First-principles data

| compound | space group | method | formation energy [eV atom⁻¹] | measured |
|---|---|---|---|---|
| infinite-layer CaFeO₂ | P4/mmm, no. 123 | r2SCAN | -2.25 | - |
| ScTaIr₂ | Pm, no. 6 | r2SCAN | -0.81 | - |
| CaAgBi | F4̄3m, no. 216 | PBEsol | -0.57 | - |
| diindium pentatelluride | I4/m, no. 87 | PBEsol | -0.20 | In2Te5 (phase not stated): formation enthalpy = -175.3 kJ/mol (298.15 K) |